First-principles data

crystal; symmetry; case; functional; surface energy [J/m2]; measured
Ag2VO(P2O7); No. 14; (011) slab, terminated by a half-occupied layer of O, with a half-occupied layer of O and Ag2O beneath; r²SCAN+U; 0.5; -
(100) Pb3O(OH)2I2 surface; No. 12; I-terminated, with Pb beneath; r²SCAN; 0.2; -
SrCaSiO4; P21/m; (10-1) surface, ending in Ca over O; r²SCAN; 0.6; -
(10-2) BaBi2B4O10 surface; No. 14; O-terminated, with B beneath; r²SCAN; 0.7; -
(110) C12H8Cl2CoN4S2 surface; No. 2; terminated by a half-occupied layer of H, with H beneath; r²SCAN+rVV10; 0.1; -
(010) Zr2MoO6 surface; No. 2; Zr-terminated, with O beneath; r²SCAN+U; 1.1; -
Ca3Cr3(PO4)4; P-1; (100) surface, ending in Ca over O; r²SCAN+U; 0.7; -
(10-11) CoNiSi4 surface; No. 166; terminated by a half-occupied layer of Ni, with Si beneath; r²SCAN; 2.1; -
(111) rock-salt EuS surface; -; terminated by a half-occupied layer of Eu, with S beneath; r²SCAN+rVV10; 1.4; -
(10-11) Ba2H3I surface; No. 164; terminated by a half-occupied layer of H, with H and Ba2I beneath; r²SCAN; 0.3; -
AgSnO(PO4); No. 15; (100) slab, O-terminated, with O and AgSnOP beneath; r²SCAN; 0.6; -
Ba2EuTaO6; R-3; (11-20) surface, ending in half a plane of O over O; r²SCAN; 1.1; -
(114) Sr3Au4Si4 surface; No. 71; Si-terminated, with Si and SrAu beneath; r²SCAN; 0.8; -
(011) FeGaAl surface; No. 47; terminated by a half-occupied layer of Fe, with GaAl beneath; r²SCAN; 1.8; -
(001) La2SnO5 surface; No. 62; O-terminated, with O and Sn beneath; r²SCAN; 1.2; -
(010) Fe2O3 surface; No. 33; O-terminated, with a half-occupied layer of O and Fe beneath; r²SCAN+U; 1.3; Fe2O3 (R-3c): mean surface energy = 1.35 J/m² (300 K)
(100) MoCoP surface; No. 62; Mo-terminated, with Co beneath; r²SCAN; 2.7; -
Cu2CoSiS4; I-42m; (101) surface, ending in half a plane of Co over S; r²SCAN; 0.7; -
(100) La4As3O4 surface; No. 38; terminated by a half-occupied layer of LaO, with As beneath; r²SCAN; 0.8; -
(010) Ag2ZnI4 surface; No. 31; terminated by 2 I, with Zn beneath; r²SCAN+rVV10; 0.3; -
(110) Mg2CdTeSe2 surface; No. 36; MgSe-terminated, with CdTe beneath; r²SCAN+rVV10; 0.5; -
(001) Pr2AuP3 surface; No. 62; Pr-terminated, with 2 P beneath; r²SCAN; 1.1; -
(211) bcc Mg surface; -; terminated by a half-occupied layer of Mg, with Mg beneath; r²SCAN; 0.7; Mg (P63/mmc): mean surface energy = 0.79 J/m²
(10-11) Y6IrO12 surface; No. 148; O-terminated, with O and Y beneath; r²SCAN; 1.5; -
(011) Na2CaP2O7 surface; No. 2; Ca-terminated, with 2 O beneath; r²SCAN; 0.7; -
Zr5C4; R-3m; (10-11) surface, ending in Zr over C, Zr, C, Zr, Zr, C and C; r²SCAN; 2.8; -
Ba2CuTeO6; P-1; (111) surface, ending in Ba over O; r²SCAN; 0.8; -
(011) NdGeSi surface; No. 74; Nd-terminated, with Si beneath; r²SCAN; 0.9; -
rhombohedral Bi; R-3m; (0001) surface, ending in Bi over Bi; r²SCAN+rVV10; 0.3; Bi (phase not stated): mean surface energy = 0.55 J/m² (523 K, approximate value)
(001) CaNi5Ge3 surface; No. 127; terminated by a half-occupied layer of Ca, with Ge beneath; r²SCAN; 1.2; -
(0001) BaGaGe surface; No. 194; terminated by a half-occupied layer of Ba, with Ge beneath; r²SCAN; 0.9; -
(001) Ag2CdSnS4 surface; No. 121; terminated by a half-occupied layer of Ag, with 2 S beneath; r²SCAN+rVV10; 0.4; -